Calculated properties

CrGa31Sb24As8 (Cm)
functional: r2SCAN+rVV10
remark: the magnetic order is undecided
largest atom-resolved magnetic moment: 3.19 Bohr magnetons
magnetization: 0.00 T
magnitude of the spin polarisation P at the Fermi energy: 0.00 %
ferromagnetic stabilization energy relative to the lowest competing magnetic order: -4 meV per magnetic atom

In₂GeSe₄ (C2/m)
functional: r2SCANh
calculated bandgap: 0.7 eV